DFT results

r²SCAN with HSE06 band edges gives a substitutional C impurity at the In site (CIn) in ordered In₀.₅Al₀.₅P (P4̄m2) (remark: this method missed its lab check on levels) a ZPL (h⁺ capture at q = 0) of 1.27 eV, a structural relaxation energy after a defect of charge 0 captures a hole of 0.71 eV, a mean phonon energy of the q → q + 1 hole-capture transition with q = 0 of 16 meV, a lower bound on the Huang–Rhys factor S for hole capture in charge state 0 of 44.8, a classical hole capture barrier from the configuration coordinate diagram (initial charge 0) of 0.11 eV and a spectral width of the emission at room temperature (h⁺ capture, initial q = 0) of 0.46 eV.
DFT-HSE06 gives a substitutional Au impurity at the Hf site (AuHf) in ordered Hf₀.₅Zr₀.₅O₂ (P2₁) (chemically ordered alloy) a ZPL (h⁺ capture at q = -2) of 2.98 eV, a structural relaxation energy after a defect of charge -2 captures a hole of 1.21 eV, a mean phonon energy of the q → q + 1 hole-capture transition with q = -2 of 63 meV, a lower bound on the Huang–Rhys factor S for hole capture in charge state -2 of 19.3, a classical hole capture barrier from the configuration coordinate diagram (initial charge -2) of 0.64 eV and an E_em (radiative h⁺ capture, initial charge -2) of 1.77 eV.
DFT-HSE06 predicts that Li on Ga's site in GaAl3P4 (P-43m) (an ordered alloy) (remark: not converged with the cell's size) has a zero-phonon transition energy for electron capture by the q = -1 defect of 1.49 eV, a lattice reorganization energy λ (e⁻ capture, initial q = -1) of 0.42 eV, a mean phonon energy ħω for electron capture at q = -1 of 38 meV, a lower-bound Huang-Rhys factor for capture of an electron by the defect with charge -1 of 10.9, a classical nonradiative multiphonon (NMP) barrier for electron capture in charge state -1 of 0.69 eV and a photoluminescence peak energy for radiative recombination of a conduction-band electron with the defect in charge state -1 of 1.07 eV.
DD-RSH-CAM gives Er on Ba's site in rhombohedral BaTiO3 (R3m) (remark: this method missed its lab check on levels) a ZPL (h⁺ capture at q = 0) of 3.90 eV, a structural relaxation energy after a defect of charge 0 captures a hole of 1.19 eV, a mean phonon energy of the q → q + 1 hole-capture transition with q = 0 of 79 meV, a lower bound on the Huang–Rhys factor S for hole capture in charge state 0 of 15.1, a classical hole capture barrier from the configuration coordinate diagram (initial charge 0) of 1.54 eV and an E_em (radiative h⁺ capture, initial charge 0) of 2.71 eV.
DFT-HSE06 predicts that a substitutional Se impurity at the Sb site (SeSb) in cubic AlSb (remark: this method missed its lab check on levels) has a ZPL (h⁺ capture at q = 0) of 1.56 eV, a structural relaxation energy after a defect of charge 0 captures a hole of 0.10 eV, an E_em (radiative h⁺ capture, initial charge 0) of 1.46 eV and a spectral width of the emission at room temperature (h⁺ capture, initial q = 0) of 0.17 eV.
DFT-HSE06 predicts that an interstitial Pd atom (Pdᵢ) in ordered Mg₀.₁₂₅Zn₀.₈₇₅Se (F4̄3m) (chemically ordered alloy) (remark: a lower state may be missing; this method missed its lab check on levels) has a zero-phonon transition energy for electron capture by the q = +1 defect of 1.68 eV, a lattice reorganization energy λ (e⁻ capture, initial q = +1) of 0.53 eV, a photoluminescence peak energy for radiative recombination of a conduction-band electron with the defect in charge state +1 of 1.15 eV and a luminescence band width at room temperature for capture of an electron by the defect with charge +1 of 0.40 eV.